{"formula": "clean GaP(110) surface", "case": "reaction Be (adatom) + Ga (top layer) → Be (top layer) + Ga (adatom) (incorporation of an adatom), in-plane supercell area of 1.25 nm²", "xc": "HSE06-D3(BJ)//r2SCAN+rVV10", "remark": "not checked against measurements", "E_inc, negative when favourable [eV]": -1.36}
{"formula": "clean GaP(110) surface", "case": "reaction Zn (adatom) + Ga (top layer) → Zn (top layer) + Ga (adatom) (incorporation of an adatom), in-plane supercell area of 1.25 nm²", "xc": "HSE06-D3(BJ)//r2SCAN+rVV10", "remark": "not checked against measurements", "E_inc, negative when favourable [eV]": -0.26}
{"formula": "clean GaSb(110) surface", "case": "reaction Al (adatom) + Ga (top layer) → Al (top layer) + Ga (adatom) (incorporation of an adatom), A = 1.58 nm² per surface cell", "xc": "r2SCAN+rVV10", "remark": "not checked against measurements", "energy of incorporation, negative when favorable [eV]": -0.36}
{"formula": "clean Si(001)-2×1 whose outermost atomic layer is As", "case": "reaction In (adatom) + As (top layer) → In (top layer) + As (adatom) (incorporation of an adatom), A = 2.36 nm² per surface cell", "xc": "r2SCAN+rVV10", "remark": "not checked against measurements", "energy of incorporation, negative when favorable [eV]": 0.63}